At the DFT (r2SCAN) level, TaTiN2 (space group R-3m) shows an enthalpy of formation of -1.5 eV per atom.
At the r2SCAN+U level, ZrAlMnO5 (space group Cc) shows an enthalpy of formation of -3.1 eV per atom.
According to r2SCAN+rVV10, ZnCo4Mo3Ge4 (space group I-42m) has an enthalpy of formation of -0.1 eV per atom.
At the DFT (r2SCAN) level, Mn22ReB6 (space group Cm) shows an enthalpy of formation of -0.1 eV per atom.